First-principles data

BaNiSi (Cmce), (001) surface, 15.0 Å film by MACE-MPA-0 (machine-learned potential) -> surface energy γ 0.96 J m⁻²
FeTa4Zn(101) slab (P4/mcc), 7.8 Å thin film by DFT-r2SCAN -> surface energy γ 2.73 J m⁻²
Sr2PtNiO6 (R-3), (11-20) surface, 8.3 Å film by DFT-r2SCAN -> surface energy γ 1.23 J m⁻²
HfMoN6Ti4(100) slab (C2/m), 13.6 Å thin film by DFT-HSE06 (remark: doubtful: it includes the strain energy of another functional's geometry) -> surface energy γ 2.53 J m⁻²
Cd2STe (R3m), (11-20) surface, 8.7 Å film by DFT-r2SCAN -> surface energy γ 0.26 J m⁻²
ordered InAs0.5Sb0.5(100) slab (C2/m), 13.5 Å thin film by DFT-PBEsol -> surface energy γ 0.66 J m⁻²
V5Ru2 (C2/m), (100) surface, 4.6 Å film by BEEF-vdW (remark: doubtful: it includes the strain energy of another functional's geometry) -> surface energy γ 3.16 J m⁻²
Al2As2Sr(11-20) slab (P6_3/mmc), 8.0 Å thin film by DFT-PBEsol -> surface energy γ 0.81 J m⁻²
La3Co (Pnma), (001) surface, 16.2 Å film by DFT-HSE06 (remark: doubtful: it includes the strain energy of another functional's geometry) -> surface energy γ 0.86 J m⁻²
NTaV(11-20) slab (P3m1), 4.5 Å thin film by DFT-PBEsol -> surface energy γ 3.08 J m⁻²
Co3MoNi4(100) slab (I4/mmm), 5.2 Å thin film by DFT-PBEsol -> surface energy γ 2.93 J m⁻²
ordered Ba2.5Ca0.5Mg2(101) slab (P4/mmm), 12.6 Å thin film by DFT-PBEsol -> surface energy γ 0.53 J m⁻²
Ba2CaSr6(100) slab (C2/m), 18.7 Å thin film by DFT-PBEsol -> surface energy γ 0.45 J m⁻²
inverse Heusler CoFe2Si(110) slab (F-43m), 3.9 Å thin film by HISS (remark: doubtful: it includes the strain energy of another functional's geometry) -> surface energy γ 1.33 J m⁻²
ordered Ba0.5Sr1.5Zn(110) slab (C2/m), 8.6 Å thin film by HSEsol (remark: doubtful: it includes the strain energy of another functional's geometry) -> surface energy γ 0.52 J m⁻²
AgAuZr4(110) slab (P4/mmm), 9.2 Å thin film by r2SCAN+D3(BJ) -> surface energy γ 2.14 J m⁻²
AlBiPt2Zr2(110) slab (I-42d), 8.9 Å thin film by PET-OMat-S+D3(BJ) (machine-learned potential) -> surface energy γ 1.96 J m⁻²
Cd3HgZnS5 (R3m), (11-20) surface, 4.1 Å film by DFT-HSE06 -> surface energy γ 0.27 J m⁻²
Al6As5P(100) slab (C2), 17.9 Å thin film by DFT-HSE06 -> surface energy γ 0.82 J m⁻²
PdCu8 (I4/mmm), (100) surface, 15.3 Å film by EAM (force field) -> surface energy γ 1.71 J m⁻²
Nb5Se4(101) slab (I4/m), 9.7 Å thin film by DFT-PBEsol -> surface energy γ 1.54 J m⁻²
HgZnSe2 (I-42d), (110) surface, 6.3 Å film by MACE-MPA-0 (machine-learned potential) -> surface energy γ 0.23 J m⁻²
WGe2 (Pnma), (001) surface, 17.1 Å film by PET-OMat-S (machine-learned potential) -> surface energy γ 2.02 J m⁻²
CrTa4(100) slab (I4/m), 3.6 Å thin film by DFT-r2SCAN -> surface energy γ 2.59 J m⁻²
Ag5Mg4Zr(110) slab (P4/mmm), 4.5 Å thin film by DFT-PBEsol -> surface energy γ 1.09 J m⁻²
La2Rh2Pd (P4/mbm), (100) surface, 7.4 Å film by DFT-HSE06 (remark: doubtful: it includes the strain energy of another functional's geometry) -> surface energy γ 1.13 J m⁻²
C5Hf3NbV(010) slab (Imm2), 9.0 Å thin film by DFT-r2SCAN -> surface energy γ 1.56 J m⁻²
HfP2Sc(110) slab (I4_1/amd), 9.2 Å thin film by DFT-HSE06 (remark: doubtful: it includes the strain energy of another functional's geometry) -> surface energy γ 1.69 J m⁻²
NbWGe4 (C2/m), (110) surface, 12.4 Å film by DFT-PBEsol -> surface energy γ 1.88 J m⁻²
ordered Hf0.5Zr0.5N(010) slab (Pmmn), 4.5 Å thin film by DFT-r2SCAN -> surface energy γ 1.58 J m⁻²
CoPt5(010) slab (Cmmm), 5.8 Å thin film by DFT-r2SCAN -> surface energy γ 1.84 J m⁻²
La2NiO6Ti(11-20) slab (R-3), 11.1 Å thin film by DFT-HSE06 (remark: not the ground state) -> surface energy γ 1.03 J m⁻²